Simulation summary

r2SCAN+rVV10 run on Na2PbCl6 (P-31m) finished: density ρ = 3.37 g/cm^3, decomposition energy (negative if stable) = 63 meV per atom, atomization energy per atom = 2.90 eV atom⁻¹
DFT (r2SCAN) run on Na2YbHgAs2 (Pmc2_1) finished: density ρ = 6.80 g/cm^3, atomization energy per atom = 2.48 eV atom⁻¹, total DOS at the Fermi energy = 0.084 per eV per atom
DFT (PBEsol) run on CaMgPb2 (Fm-3m) finished: density ρ = 7.37 g/cm^3, total DOS at the Fermi energy = 0.42 per eV per atom
optB86b-vdW run on PbHgBr4 (C2/m) finished: density ρ = 6.20 g/cm^3, decomposition energy (negative if stable) = 36 meV per atom
r2SCAN+rVV10 run on TlSbTe2 (R-3m) finished: density ρ = 7.25 g/cm^3, decomposition energy (negative if stable) = -24 meV per atom, atomization energy per atom = 2.78 eV atom⁻¹ [experiment: density 7.34 g/cm³ (X-ray density)]
DFT (r2SCAN) run on Ti2Sn (Pnma), no spin finished: density ρ = 6.48 g/cm^3, atomization energy per atom = 4.55 eV atom⁻¹, total DOS at the Fermi energy = 0.928 per eV per atom
r2SCAN+D4 run on Hg4ZrCl5 (Amm2) finished: density ρ = 5.80 g/cm^3, total DOS at the Fermi energy = 0.078 per eV per atom
DFT (r2SCAN) run on KTeO3 (Fm-3m) finished: density ρ = 5.26 g/cm^3, decomposition energy (negative if stable) = 92 meV per atom, atomization energy per atom = 3.67 eV atom⁻¹
DFT (r2SCAN) run on K2TaNbO6 (Cm) finished: density ρ = 5.79 g/cm^3, decomposition energy (negative if stable) = 1 meV per atom, atomization energy per atom = 6.16 eV atom⁻¹
DFT (PBEsol) run on KTi2Bi2H (P4/mmm) finished: density ρ = 6.65 g/cm^3, total DOS at the Fermi energy = 0.46 per eV per atom
DFT (r2SCAN) run on Th2PON (Amm2) finished: density ρ = 8.58 g/cm^3, decomposition energy (negative if stable) = 118 meV per atom, atomization energy per atom = 7.04 eV atom⁻¹
DFT (r2SCAN) run on Ba2SrCa (Fm-3m) finished: density ρ = 2.90 g/cm^3, atomization energy per atom = 1.95 eV atom⁻¹, total DOS at the Fermi energy = 1.68 per eV per atom
r2SCAN+rVV10 run on Sr4SbBr5 (Immm) finished: density ρ = 4.05 g/cm^3, decomposition energy (negative if stable) = 31 meV per atom, atomization energy per atom = 3.92 eV atom⁻¹
DFT (PBE) run on ScMgIn4 (P4/mmm) finished: density ρ = 6.26 g/cm^3, decomposition energy (negative if stable) = 12 meV per atom, atomization energy per atom = 2.70 eV atom⁻¹, total DOS at the Fermi energy = 0.47 per eV per atom
r2SCAN+rVV10 run on Cs4ZrTe3Se (R3c) finished: density ρ = 4.37 g/cm^3, decomposition energy (negative if stable) = -13 meV per atom, atomization energy per atom = 3.52 eV atom⁻¹
r2SCAN+rVV10 run on Rb2ZrO3 (Cmcm) finished: density ρ = 4.47 g/cm^3, decomposition energy (negative if stable) = -45 meV per atom, atomization energy per atom = 5.41 eV atom⁻¹
r2SCAN+rVV10 run on In3AsSe2Br2 (Imm2) finished: density ρ = 4.97 g/cm^3, decomposition energy (negative if stable) = 44 meV per atom, atomization energy per atom = 3.10 eV atom⁻¹
DFT (r2SCAN) run on Na3Li3Sc2F12 (Ia-3d) finished: density ρ = 2.78 g/cm^3, decomposition energy (negative if stable) = -4 meV per atom, atomization energy per atom = 4.90 eV atom⁻¹
DFT (r2SCAN) run on RuBeSi (I4mm) finished: density ρ = 6.88 g/cm^3, decomposition energy (negative if stable) = 55 meV per atom, atomization energy per atom = 5.51 eV atom⁻¹, total DOS at the Fermi energy = 0.01 per eV per atom
DFT (r2SCAN) run on LiTlSe (P4/nmm) finished: density ρ = 6.58 g/cm^3, decomposition energy (negative if stable) = 33 meV per atom, atomization energy per atom = 2.97 eV atom⁻¹
r2SCAN+D4 run on PoTe2O6 (P21/c) finished: density ρ = 7.51 g/cm^3, decomposition energy (negative if stable) = 77 meV per atom
DFT (r2SCAN) run on Ni3S8 (R-3) finished: density ρ = 4.03 g/cm^3, decomposition energy (negative if stable) = 55 meV per atom, atomization energy per atom = 3.71 eV atom⁻¹, total DOS at the Fermi energy = 0.32 per eV per atom
DFT (r2SCAN) run on CaLaRu4Si4 (P4/mmm) finished: density ρ = 6.64 g/cm^3, decomposition energy (negative if stable) = 4 meV per atom, atomization energy per atom = 5.85 eV atom⁻¹, total DOS at the Fermi energy = 0.44 per eV per atom
vdW-DF-cx run on LuSI (Pmmn) finished: density ρ = 5.82 g/cm^3, decomposition energy (negative if stable) = -10 meV per atom [experiment: LuSI (hexagonal): density 5.7 g/cm³ (X-ray density)]
DFT (r2SCAN) run on La5Pb3C (P63/mcm) finished: density ρ = 7.85 g/cm^3, total DOS at the Fermi energy = 0.748 per eV per atom
r2SCAN+rVV10 run on BiTa2TeSe3 (R3m) finished: density ρ = 9.19 g/cm^3, decomposition energy (negative if stable) = 37 meV per atom, atomization energy per atom = 4.93 eV atom⁻¹, total DOS at the Fermi energy = 0.47 per eV per atom
r2SCAN+rVV10 run on MgRhH (P4/mmm) finished: density ρ = 6.51 g/cm^3, decomposition energy (negative if stable) = 13 meV per atom, atomization energy per atom = 3.77 eV atom⁻¹, total DOS at the Fermi energy = 0.24 per eV per atom
r2SCAN+rVV10 run on Hg3S2F2 (I2_13) finished: density ρ = 8.83 g/cm^3, decomposition energy (negative if stable) = -62 meV per atom, atomization energy per atom = 2.37 eV atom⁻¹ [experiment: density 8.64 g/cm³ (powder, pycnometry)]
DFT (r2SCAN) run on NaAg3O2 (Ibam) finished: density ρ = 6.61 g/cm^3, decomposition energy (negative if stable) = -25 meV per atom, atomization energy per atom = 3.13 eV atom⁻¹
DFT (r2SCAN) run on TiS2 (P-3m1) finished: density ρ = 1.55 g/cm^3, decomposition energy (negative if stable) = 19 meV per atom, atomization energy per atom = 5.01 eV atom⁻¹ [experiment: TiS2 (CdI2 type, P-3m1): cohesive energy 326.2 kcal/mol; TiS2 (hexagonal, P-3m1): density 3.22 g/cm³]
DFT (r2SCAN) run on LiMgIrH6 (F-43m) finished: density ρ = 5.31 g/cm^3, decomposition energy (negative if stable) = -34 meV per atom, atomization energy per atom = 3.20 eV atom⁻¹
DFT (r2SCAN) run on Y2(CN2)3 (C2/m) finished: density ρ = 3.53 g/cm^3, decomposition energy (negative if stable) = -217 meV per atom, atomization energy per atom = 6.37 eV atom⁻¹